Relaxed structures from a DFT study of these cases:
- an As vacancy with added H near the interface of Al2O3 on In-terminated InAs(001)
- an As vacancy near the interface of Al2O3 on In-terminated InAs(001)

They can include metastable forms and reference structures, such as a clean host or a free molecule. Learned potentials proposed many of the starting structures, and made any amorphous part.

A periodic cell (Al62As39H3In48O104), relaxed in r2SCAN:
256
Lattice="12.2171 0 0 0 12.2171 0 -0.1269 -0.2775 28.9809" pbc="T T T"
In 3.302 5.431 0.025
In 2.675 0.158 0.341
In 6.314 8.769 0.521
In 11.935 9.019 0.549
In 6.16 2.96 0.613
In 8.956 6.139 0.568
In 9.251 11.835 0.637
As 1.383 4.196 1.443
As 4.448 7.325 1.63
As 1.455 10.571 1.802
As 10.752 1.345 1.895
As 4.391 1.479 1.866
As 7.423 10.607 1.993
As 7.556 4.569 2.097
As 10.614 7.413 2.115
In 3.013 8.96 3.218
In 2.848 3.006 3.343
In 0.066 5.788 3.263
In 9.171 2.936 3.368
In 5.901 12.155 3.442
In 5.916 6.05 3.47
In 9.04 9.044 3.457
In 0.039 12.079 3.463
As 1.498 7.44 4.784
As 7.578 1.413 4.853
As 10.706 4.41 4.913
As 4.411 4.457 4.916
As 4.461 10.486 4.868
As 10.627 10.579 4.907
As 1.495 1.423 4.977
As 7.495 7.539 4.966
In 12.16 8.967 6.338
In 6.033 2.936 6.371
In 9.092 5.964 6.379
In 3.023 12.054 6.44
In 9.084 12.103 6.432
In 12.123 2.874 6.514
In 2.949 6.006 6.464
In 6.008 9.066 6.502
As 4.603 1.357 7.931
As 7.53 4.462 7.912
As 10.576 7.534 7.898
As 1.482 10.483 7.885
As 10.572 1.365 8.021
As 1.433 4.457 7.969
As 4.496 7.503 8
As 7.561 10.599 7.988
In 3.038 2.902 9.385
In 12.049 5.977 9.428
In 12.163 11.965 9.422
In 8.992 2.934 9.496
In 6.028 5.963 9.514
In 9.066 9.042 9.509
In 3.002 9.053 9.521
In 6.122 -0.079 9.591
As 1.444 1.419 10.836
As 1.402 7.47 10.915
As 4.497 4.374 11.012
As 10.526 4.487 10.966
As 7.518 7.516 11.037
As 10.646 10.528 11.039
As 4.536 10.605 11.053
As 7.652 1.396 11.198
In 11.782 2.589 12.35
In 2.9 -0.047 12.416
In 2.764 5.81 12.416
In 9.913 0.47 12.457
In 12.124 8.903 12.524
In 6.066 2.966 12.642
In 9.008 5.942 12.565
In 5.966 8.999 12.617
H 7.083 9.727 13.81
As 1.162 4.247 13.927
As 4.176 7.489 13.864
As 1.449 10.585 13.943
As 4.311 1.465 14.095
As 10.603 7.385 14.094
As 7.4 4.59 14.271
As 9.6 0.022 15.035
In 9.32 9.588 14.95
In 8.725 2.518 15.271
In 3.071 3.366 15.458
In 2.925 9.153 15.537
In -0.031 5.859 15.614
In 5.583 6.094 15.554
In 12.009 11.513 15.693
In 5.417 -0.034 15.907
O 6.98 1.372 16.018
O 4.786 10.147 16.048
O 11.306 9.618 16.259
O 3.936 5.006 16.497
O 6.691 7.769 16.539
O 1.461 6.79 16.915
O 11.136 4.911 17.127
Al 5.353 8.814 17.083
O 4.068 7.619 17.167
O 2.399 2.61 17.328
O 8.644 9.673 17.332
O 0.936 0.112 17.377
O 8.867 2.606 17.417
O 9.76 7.53 17.45
H 11.333 3.276 17.484
O 1.818 9.64 17.51
Al 3.073 6.158 17.597
Al 8.045 7.983 17.625
Al 7.232 1.367 17.763
O 11.481 2.324 17.805
O 8.212 5.303 17.844
Al 10.62 9.134 17.761
Al 0.948 1.762 17.942
Al 9.875 5.831 17.863
O 5.931 0.15 18.014
Al 1.247 8.103 18.093
Al 1.818 11.168 18.412
O 8.627 0.441 18.462
O 5.789 9.67 18.532
Al 8.758 10.941 18.549
Al 8.172 3.752 18.569
Al 9.904 1.766 18.716
O 6.691 2.792 18.738
O 10.515 10.68 18.759
O 3.416 11.537 18.827
Al 2.943 3.171 18.944
O 11.907 8.41 18.884
O 2.6 4.904 18.951
Al 5.076 11.229 19.014
O 2.407 7.388 19.248
O 7.495 7.704 19.265
O 5.498 5.16 19.414
O 1.578 2.177 19.59
O 10.007 5.916 19.62
O 9.221 3.056 19.852
Al 6.356 6.522 19.935
O 8.084 10.198 19.947
O 0.828 11.508 19.943
Al 5.752 3.559 20.02
O 4.205 2.655 20.078
Al 11.238 11.496 20.137
O 10.703 0.96 20.172
Al 6.575 9.186 20.171
Al 1.946 5.727 20.423
O 0.226 6.194 20.388
O 5.262 7.868 20.351
Al 3.547 7.955 20.483
O 11.556 3.404 20.566
Al 11.145 5.05 20.624
Al 11.626 7.846 20.559
O 5.539 10.775 20.74
Al 9.092 6.576 21.027
Al 0.879 2.826 21.068
O 9.891 8.14 21.053
O 2.999 9.466 21.191
O 7.452 6.072 21.271
Al 10.13 2.407 21.366
Al 1.568 -0.039 21.458
O 6.627 3.605 21.529
O 3.105 6.564 21.478
Al 8.929 9.738 21.455
O 10.613 10.563 21.517
O 3.324 0.112 21.612
O 1.741 4.27 21.572
O 5.938 1.156 21.726
Al 4.243 1.691 21.668
O 0.325 8.343 21.915
O 7.375 8.784 21.917
Al 4.125 10.674 21.929
O 10.102 5.422 22.009
O 0.839 1.425 22.119
O 8.813 1.618 22.255
Al 6.64 11.853 22.313
O 8.274 11.158 22.367
Al 1.692 9.371 22.465
O 0.869 10.966 22.502
Al 7.169 2.332 22.697
Al 7.002 5.083 22.696
O 3.666 2.771 22.888
O 11.008 3.005 23.008
O 5.234 5.152 23.02
Al 4.033 6.444 22.96
Al 11.442 10.771 23.098
O 4.875 7.918 23.192
O 5.4 10.986 23.178
Al 9.019 0.201 23.442
Al 1.643 4.575 23.378
O 0.265 5.635 23.422
Al 6.591 8.115 23.368
O 10.882 0.23 23.501
O 8.117 3.927 23.48
Al 10.76 4.968 23.643
O 3.053 10.403 23.56
Al 12.104 1.707 23.684
O 7.249 0.636 23.817
Al 0.103 7.49 23.826
O 1.84 8.244 23.771
Al 4.672 3.712 23.934
O 7.298 6.54 23.917
O 2.918 5.615 24.088
O 6.083 2.708 24.209
O 11.527 9.377 24.165
O 1.117 3.173 24.303
O 10.59 6.744 24.283
Al 4.271 11.32 24.444
O 8.973 11.312 24.939
O 6.625 9.031 24.952
O 4.419 0.679 25.087
Al 2.642 9.196 25.053
Al 8.357 3.619 25.174
O 0.629 0.937 25.255
Al 6.446 1.276 25.332
O 10.047 4.247 25.286
Al 7.511 10.452 25.511
O 4.445 4.411 25.59
Al 7.251 6.353 25.715
O 0.498 7.617 25.686
Al 3.605 6.015 25.793
O 3.501 7.824 25.799
O 4.243 10.151 25.754
O 8.153 2.02 25.922
Al 1.336 2.489 25.913
Al 11.995 9.29 25.905
Al 10.384 6.893 26
O 1.449 10.212 25.97
Al 5.167 8.455 26.089
O 7.227 4.598 26.163
O 6.442 11.711 26.174
O 5.63 6.753 26.279
O 8.671 7.089 26.425
O 11.397 10.924 26.43
Al 0.684 11.806 26.423
Al 9.713 11.17 26.559
Al 4.081 1.339 26.687
O 5.642 2.16 26.793
O 2.748 2.336 26.835
Al 5.644 3.945 26.77
Al 10.896 4.084 26.857
O 10.685 8.431 26.855
O 8.416 9.979 26.937
O 0.17 3.17 27.008
O 11.453 5.754 26.968
O 2.383 5.703 27.075
Al 0.826 6.641 27.132
Al 5.136 10.937 27.11
Al 8.722 1.784 27.62
O 9.525 0.222 27.7
O 5.553 9.332 27.665
O 4.056 -0.1 27.774
Al 9.094 8.582 27.753
O 10.042 2.927 27.884
O 0.95 0.365 28.008
H 9.267 5.138 28.059
O 5.045 4.252 28.402
O 0.931 7.606 28.533
In 11.953 2.076 28.812
O 7.577 1.568 28.886
O 7.994 7.711 28.878
O 10.021 9.729 28.947

A periodic cell (Al62As39H3In48O104), relaxed in r2SCAN:
256
Lattice="12.2171 0 0 0 12.2171 0 -0.1269 -0.2775 28.9809" pbc="T T T"
In 3.298 5.475 0.035
In 2.694 0.193 0.33
In 6.336 8.772 0.534
In 11.959 9.034 0.531
In 6.165 3.032 0.644
In 8.96 6.148 0.577
In 9.284 11.825 0.649
As 1.39 4.22 1.448
As 4.459 7.352 1.652
As 1.47 10.601 1.794
As 10.758 1.363 1.904
As 4.406 1.516 1.87
As 7.436 10.63 2.006
As 10.632 7.438 2.106
As 7.561 4.611 2.15
In 3.029 9.004 3.232
In 0.09 5.834 3.269
In 5.926 -0.02 3.448
In 2.867 3.046 3.351
In 9.191 2.972 3.393
In 5.916 6.086 3.515
In 9.071 9.078 3.462
In 0.058 12.108 3.472
As 1.514 7.489 4.805
As 7.593 1.455 4.876
As 10.734 4.462 4.923
As 4.479 10.538 4.878
As 10.649 10.618 4.929
As 1.509 1.468 4.983
As 4.412 4.493 4.954
As 7.518 7.587 4.981
In 6.06 2.987 6.403
In 9.123 6.02 6.394
In -0.022 9.03 6.373
In 9.112 -0.058 6.454
In 12.161 2.941 6.528
In 2.955 6.058 6.495
In 6.032 9.123 6.511
In 3.049 12.116 6.451
As 7.567 4.522 7.931
As 10.611 7.587 7.924
As 1.511 10.568 7.919
As 4.618 1.414 7.961
As 10.592 1.456 8.029
As 1.461 4.507 8.02
As 4.512 7.568 8.012
As 7.579 10.658 8.003
In -0.014 12.093 9.433
In 3.079 2.961 9.453
In 9.033 3.02 9.542
In 6.048 6.026 9.515
In 12.072 6.032 9.475
In 3.048 9.14 9.546
In 9.106 9.118 9.517
In 6.153 -0.012 9.611
As 1.448 1.52 10.914
As 1.445 7.551 10.921
As 10.516 4.607 11.046
As 7.538 7.594 11.027
As 10.653 10.671 11.016
As 4.609 4.404 11.053
As 4.589 10.676 11.109
As 7.685 1.457 11.212
In 2.933 0.029 12.443
In 11.751 2.705 12.445
In 2.898 5.917 12.372
In 12.135 9.039 12.445
In 9.895 0.554 12.525
In 8.861 5.964 12.639
In 6.049 9.061 12.654
In 6.212 3.037 12.759
As 1.233 4.438 13.867
As 4.298 7.519 13.893
H 7.232 9.747 13.873
As 1.477 10.614 13.935
As 10.494 7.619 13.983
As 4.35 1.538 14.112
As 7.65 4.441 14.46
As 9.592 0.136 15.097
In 9.334 9.771 15.058
In -0.034 6.136 15.433
In 3.035 3.405 15.453
In 5.743 5.985 15.455
In 2.921 9.143 15.521
In 10.705 3.075 15.742
In 12.008 11.539 15.663
In 5.386 -0.03 15.915
O 4.759 10.165 16.076
O 6.972 1.261 16.231
O 11.266 9.647 16.291
O 3.992 5.024 16.451
H 8.322 2.174 16.551
O 6.619 7.719 16.568
O 10.944 5.101 16.771
O 1.426 6.743 16.916
O 3.938 7.676 17.148
Al 5.286 8.782 17.07
O 8.936 2.643 17.204
O 8.379 9.805 17.197
O 1.046 0.052 17.295
O 2.355 2.592 17.299
Al 3.08 6.126 17.541
O 9.664 7.663 17.489
O 1.744 9.587 17.455
Al 7.945 8.116 17.631
O 11.419 2.02 17.747
Al 9.768 5.913 17.742
O 8.152 5.275 17.801
Al 10.717 9.112 17.817
Al 0.9 1.691 17.911
Al 6.976 1.194 17.96
Al 1.286 8.05 18.102
O 5.667 0.099 18.159
Al 1.739 11.083 18.395
O 8.527 0.456 18.493
Al 8.158 3.704 18.462
Al 8.675 10.938 18.504
O 5.741 9.582 18.553
Al 9.932 1.679 18.677
O 6.698 2.753 18.756
O 10.422 10.636 18.751
Al 2.923 3.119 18.918
O 2.615 4.86 18.912
O 11.951 8.388 18.91
O 3.287 11.3 19.011
Al 4.949 11.072 19.09
O 2.411 7.339 19.261
O 7.492 7.663 19.274
O 5.495 5.103 19.425
O 10.034 5.888 19.477
O 1.569 2.114 19.563
O 9.211 3.002 19.717
Al 6.338 6.474 19.928
O 8.037 10.156 19.909
O 0.727 11.464 19.906
O 4.202 2.615 20.069
Al 5.762 3.528 20.064
Al 11.161 11.449 20.145
O 10.6 0.893 20.216
Al 6.543 9.121 20.195
O 0.236 6.141 20.322
Al 1.948 5.661 20.389
O 5.239 7.802 20.351
O 11.526 3.349 20.468
Al 11.142 5.005 20.516
Al 3.527 7.895 20.512
Al 11.615 7.769 20.564
O 5.496 10.669 20.794
Al 9.073 6.553 20.868
Al 0.828 2.763 21.026
O 9.865 8.117 20.952
O 7.456 6.053 21.25
Al 10.091 2.369 21.317
O 2.943 9.377 21.251
Al 1.529 -0.118 21.414
Al 8.901 9.696 21.422
O 1.706 4.2 21.548
O 3.081 6.487 21.472
O 10.579 10.495 21.517
O 3.286 0.039 21.628
O 5.909 1.053 21.632
Al 4.204 1.606 21.628
O 6.692 3.565 21.562
O 10.12 5.462 21.861
O 7.342 8.774 21.922
O 0.271 8.237 21.959
Al 4.058 10.582 21.991
O 0.815 1.356 22.075
O 8.755 1.644 22.266
O 8.252 11.146 22.314
Al 6.579 11.725 22.261
Al 1.625 9.289 22.503
O 0.831 10.894 22.478
Al 7.065 2.156 22.587
Al 7.069 5.124 22.729
O 3.815 2.687 22.905
O 10.97 2.93 22.899
Al 4.015 6.4 22.946
O 5.259 5.151 22.968
O 4.814 7.912 23.134
Al 11.401 10.733 23.097
O 5.36 10.921 23.2
Al 1.502 4.556 23.337
Al 8.972 0.181 23.419
O 0.123 5.583 23.399
Al 6.523 8.136 23.385
O 10.836 0.192 23.468
O 8.456 4.309 23.505
Al 12.066 1.669 23.631
Al 10.45 4.929 23.588
O 3.02 10.373 23.61
O 7.162 0.583 23.763
Al 0.007 7.401 23.803
O 1.785 8.199 23.834
Al 4.77 3.715 23.903
O 2.836 5.555 24.027
O 7.216 6.596 23.963
O 6.324 2.837 24.151
O 1.069 3.11 24.239
O 11.478 9.341 24.164
O 10.462 6.705 24.277
Al 4.26 11.303 24.476
O 8.926 11.324 24.927
O 4.48 0.691 25.043
O 6.567 9.06 24.962
Al 8.348 3.616 25.121
Al 2.663 9.155 25.067
O 0.621 0.88 25.211
Al 6.486 1.282 25.321
O 10.085 4.121 25.315
O 4.503 4.505 25.532
Al 7.486 10.449 25.529
Al 3.41 5.936 25.72
O 0.368 7.507 25.674
Al 7.313 6.386 25.763
O 3.569 7.74 25.761
O 4.206 10.144 25.804
O 8.178 1.995 25.878
Al 1.31 2.442 25.854
Al 11.978 9.26 25.893
Al 10.439 6.888 26.012
O 1.428 10.135 25.99
O 7.26 4.609 26.146
Al 5.201 8.424 26.188
O 6.442 11.724 26.195
O 11.379 10.918 26.389
Al 0.68 11.769 26.406
O 5.823 6.837 26.525
O 8.739 7.094 26.476
Al 9.697 11.176 26.543
Al 4.105 1.387 26.629
O 5.646 2.242 26.687
O 2.766 2.376 26.709
Al 5.665 4.034 26.767
Al 10.909 4.025 26.855
O 10.722 8.428 26.906
O 8.429 9.957 26.919
O 0.188 3.122 26.996
O 11.401 5.707 27.046
O 2.296 5.649 27.057
Al 5.124 10.97 27.13
Al 0.757 6.594 27.162
Al 8.719 1.794 27.603
O 4.06 -0.028 27.746
O 9.487 0.212 27.701
O 5.535 9.387 27.725
Al 9.113 8.571 27.757
O 10.064 2.894 27.915
O 0.97 0.356 27.974
H 9.148 5.055 28.096
O 5.02 4.268 28.391
O 0.953 7.603 28.52
O 7.527 1.647 28.827
In 11.966 2.061 28.811
O 8.03 7.743 28.925
O 10.043 9.748 28.946

A periodic cell (Al62As39H3In48O104, charge -2), relaxed in r2SCAN:
256
Lattice="12.2171 0 0 0 12.2171 0 -0.1269 -0.2775 28.9809" pbc="T T T"
In 3.293 5.462 0.014
In 2.692 0.174 0.313
In 6.291 8.778 0.533
In 11.937 9.011 0.506
In 6.155 3.014 0.64
In 8.925 6.142 0.58
In 9.258 11.822 0.65
As 1.369 4.227 1.441
As 4.415 7.345 1.644
As 1.427 10.595 1.779
As 10.719 1.364 1.9
As 4.378 1.506 1.86
As 7.385 10.636 1.992
As 10.601 7.431 2.095
As 7.523 4.605 2.153
In 2.954 8.98 3.234
In 2.816 3.021 3.343
In 0.028 5.809 3.285
In 9.125 2.939 3.407
In 9.013 9.059 3.441
In 5.858 6.068 3.512
In 12.199 12.078 3.462
In 5.853 12.166 3.463
As 1.442 7.467 4.82
As 7.509 1.427 4.89
As 10.657 4.442 4.928
As 4.345 4.474 4.944
As 4.387 10.515 4.889
As 10.571 10.585 4.924
As 1.423 1.453 4.951
As 7.459 7.574 4.961
In 5.943 2.939 6.428
In 9.042 6.008 6.409
In 12.081 8.977 6.402
In 12.086 2.912 6.529
In 2.88 6.017 6.512
In 5.958 9.084 6.501
In 2.905 12.084 6.452
In 9.018 12.107 6.463
As 7.492 4.473 7.906
As 1.346 10.559 7.933
As 4.405 1.421 7.958
As 10.529 1.394 8.005
As 1.349 4.492 8.03
As 4.456 7.522 8.001
As 10.521 7.534 7.981
As 7.476 10.614 8.012
In 5.914 -0.081 9.529
In 9.008 2.989 9.502
In 5.973 5.943 9.521
In 2.917 9.089 9.476
In 12.08 12.087 9.549
In 2.853 2.92 9.553
In 11.951 5.941 9.571
In 9.003 9.082 9.569
As 1.371 7.531 10.909
As 7.415 1.5 10.982
As 7.491 7.469 11.041
As 1.223 1.52 11.093
As 4.437 4.417 11.056
As 10.522 4.367 11.13
As 4.369 10.633 11.053
As 10.486 10.665 11.114
In 2.825 0.039 12.534
In 2.821 5.969 12.472
In 5.868 8.964 12.496
In 12.137 9.067 12.47
In 8.936 0.112 12.634
In 8.942 5.865 12.638
In 6.025 2.986 12.695
In 11.634 2.599 13.004
As 1.372 4.314 13.945
As 10.786 7.349 13.897
As 7.447 10.52 13.871
As 4.232 7.545 14.003
As 1.171 10.817 14.027
As 4.473 1.334 14.189
As 7.58 4.337 14.356
In 9.231 9.077 15.112
In 9.286 1.495 15.179
In 3.22 3.268 15.442
In 2.809 9.381 15.435
In 5.814 5.961 15.498
In 0.052 5.857 15.554
In 5.894 11.748 15.643
H 8.235 7.638 15.682
In 11.572 11.834 15.847
O 7.341 1.049 15.934
O 11.023 9.76 16.199
O 4.654 10.052 16.181
O 4.07 4.977 16.425
O 6.324 7.491 16.901
O 11.155 4.956 17.024
O 1.436 6.668 16.988
O 9.074 2.486 17.214
Al 5.088 8.688 17.238
O 8.313 9.718 17.234
O 0.978 0.169 17.412
O 2.511 2.657 17.357
O 3.698 7.663 17.43
H 11.427 3.325 17.481
Al 3.076 6.007 17.469
Al 7.963 7.955 17.481
O 1.765 9.681 17.455
O 9.789 7.635 17.565
Al 7.319 1.233 17.677
O 8.283 5.265 17.65
O 11.614 2.398 17.836
Al 9.91 5.886 17.759
Al 10.801 9.092 17.787
O 6.037 0.024 17.924
Al 1.064 1.807 17.962
Al 1.488 8.076 18.091
Al 8.312 3.673 18.287
O 8.725 0.38 18.423
Al 1.835 11.188 18.386
Al 8.712 10.861 18.476
Al 10.003 1.722 18.625
O 6.824 2.722 18.586
O 5.683 9.587 18.604
O 12.068 8.403 18.841
O 10.481 10.581 18.753
O 3.424 11.521 18.89
Al 3.056 3.207 18.972
O 2.689 4.939 18.96
Al 5.095 11.212 18.959
O 7.583 7.655 19.25
O 5.633 5.057 19.355
O 10.007 5.846 19.507
O 2.268 7.452 19.523
O 1.686 2.218 19.626
O 9.273 3.014 19.702
Al 6.399 6.472 19.865
O 8.065 10.187 19.926
O 0.83 11.474 19.936
O 4.35 2.631 20.042
Al 5.952 3.477 19.956
O 10.745 0.929 20.126
Al 6.599 9.122 20.142
Al 11.241 11.455 20.093
Al 1.964 5.778 20.421
O 0.22 6.147 20.371
O 5.304 7.787 20.361
O 11.581 3.388 20.546
Al 11.705 7.818 20.5
Al 11.127 5.03 20.563
Al 3.592 7.917 20.557
Al 9.082 6.616 20.834
O 5.576 10.787 20.75
O 9.943 8.151 20.921
Al 0.911 2.848 21.077
O 7.478 6.074 21.235
Al 10.149 2.381 21.279
O 3.044 9.438 21.251
Al 1.568 -0.052 21.439
Al 8.965 9.71 21.394
O 6.783 3.552 21.523
O 3.186 6.488 21.51
O 10.631 10.553 21.493
O 3.33 0.103 21.607
O 5.982 1.08 21.637
Al 4.29 1.65 21.596
O 1.766 4.287 21.599
O 10.105 5.506 21.899
O 0.311 8.314 21.925
O 7.399 8.777 21.901
Al 4.129 10.676 21.925
O 0.853 1.42 22.105
O 8.828 1.616 22.219
Al 6.64 11.72 22.184
O 8.307 11.13 22.33
Al 1.683 9.343 22.46
O 0.881 10.948 22.498
Al 7.15 2.165 22.583
Al 7.128 5.104 22.677
O 3.851 2.693 22.884
O 10.979 2.973 22.952
O 5.337 5.123 22.994
Al 4.11 6.384 22.964
Al 11.445 10.76 23.074
O 4.882 7.898 23.205
O 5.419 10.95 23.167
Al 9.023 0.179 23.406
Al 1.576 4.642 23.387
O 0.172 5.642 23.431
Al 6.599 8.126 23.353
O 10.881 0.213 23.479
O 8.462 4.258 23.507
Al 12.087 1.715 23.648
Al 10.489 4.95 23.591
O 3.061 10.429 23.592
O 7.239 0.597 23.759
Al 0.033 7.464 23.797
O 1.791 8.27 23.808
Al 4.811 3.69 23.903
O 7.296 6.588 23.926
O 2.93 5.622 24.08
O 6.356 2.811 24.159
O 11.481 9.377 24.162
O 1.13 3.175 24.269
O 10.484 6.733 24.289
Al 4.313 11.332 24.435
O 6.619 9.047 24.946
O 8.97 11.325 24.929
O 4.524 0.71 25.034
Al 2.65 9.224 25.04
Al 8.366 3.622 25.135
O 0.616 0.94 25.236
Al 6.525 1.275 25.306
O 10.086 4.174 25.344
O 4.505 4.412 25.541
Al 7.521 10.452 25.496
Al 7.275 6.368 25.707
O 0.41 7.575 25.674
Al 3.621 6.018 25.765
O 3.506 7.841 25.794
O 4.258 10.181 25.764
O 8.206 2.009 25.901
Al 1.348 2.488 25.874
Al 11.976 9.285 25.891
Al 10.408 6.887 26.016
O 1.433 10.201 25.976
Al 5.173 8.462 26.082
O 7.254 4.61 26.155
O 6.479 11.721 26.18
O 5.641 6.759 26.28
O 11.386 10.928 26.43
Al 0.674 11.809 26.406
O 8.684 7.091 26.466
Al 4.137 1.356 26.635
Al 9.703 11.182 26.552
O 5.686 2.194 26.721
O 2.779 2.315 26.764
Al 5.675 3.975 26.763
Al 10.943 4.057 26.865
O 10.691 8.433 26.891
O 8.426 9.97 26.919
O 0.23 3.171 27.021
O 2.394 5.701 27.046
O 11.443 5.742 27.027
Al 0.823 6.625 27.118
Al 5.169 10.951 27.111
Al 8.744 1.807 27.618
O 9.488 0.214 27.712
O 5.561 9.338 27.666
O 4.096 -0.065 27.751
Al 9.079 8.57 27.752
O 10.099 2.904 27.914
O 0.957 0.366 27.992
H 9.179 5.071 28.098
O 5.036 4.263 28.382
O 0.96 7.602 28.513
In 11.983 2.081 28.828
O 7.563 1.665 28.856
O 7.972 7.723 28.898
O 10.001 9.722 28.964
